{"formula": "GaAlF6", "sg": "R-3", "xc": "revPBE+D3(BJ)", "alloy formation enthalpy from the R-3c parent compounds GaF3 and AlF3 [meV/atom]": 6.993}